First-principles data

Task: estimate the r2SCAN result for BaBF5 (space group Pmn21) (+1.5% biaxial strain in the (001) plane).
Answer: volume 13.7 Å³ per atom